Simulation summary

Formula  System  Method  Remark  E(+3/+1) − EV in terms of the 4H-SiC valence band edge [eV]  E(+2/+1) − EV in terms of the 4H-SiC valence band edge [eV]
Si vacancy with added 3 H near the interface of nitrided SiO2 on 4H-SiC(11-20)  distance 2.2 Å from interface 1 into 4H-SiC  TASK  one site in one model; one charge is only metastable; the defect moves or rebonds away from this site; includes a wider rearrangement of the stack; its depth differs with its charge; the same calculation in HSE06 missed its lab check  -0.95  -2.06